{"compound": "potassium titanium bromide (KTi2Br6)", "space_group": "C2/m, No. 12", "method": "r2SCAN+U+rVV10", "E above hull [meV/atom]": 20, "crystal density [g/cm3]": 3.59}